Br₉Cs₃V₂ (space group P3̄m1); r²SCAN+U+rVV10; density 4.54 g/cm³; energy above the convex hull of competing phases 37 meV atom⁻¹
anti-Ruddlesden-Popper Ca₄OSb₂ (space group I4/mmm); r²SCAN+rVV10; density 3.95 g/cm³; energy above the convex hull of competing phases -84 meV atom⁻¹; E_coh per atom 4.35 eV per atom